First-principles data

Zr3GeSn2 (No. 156) / LAK (remark: doubtful: it includes the strain energy of another functional's geometry) / formation enthalpy 0.0 eV atom⁻¹
ordered Ti0.25Zr0.75 (No. 25) / SOGGA / formation enthalpy 0.0 eV atom⁻¹
ZrTiSe3S3 (No. 6) / HSE06+D3(BJ) / formation enthalpy -1.3 eV atom⁻¹
ordered SnSe1.75S0.25 (No. 160) / r2SCAN+rVV10 / formation enthalpy -0.5 eV atom⁻¹
Ti3C2N (P-3m1) / LDA (remark: doubtful: it includes the strain energy of another functional's geometry) / formation enthalpy -1.4 eV atom⁻¹
ordered Ga0.5Al0.5Te (No. 62) / PET-OMat-S (machine-learned potential) / formation enthalpy -0.3 eV atom⁻¹
PdPtSi2 (Pmn21) / HSE06 (remark: doubtful: it includes the strain energy of another functional's geometry) / formation enthalpy -0.7 eV atom⁻¹
RbKAu2C4 (No. 115) / PBEsol / formation enthalpy 0.3 eV atom⁻¹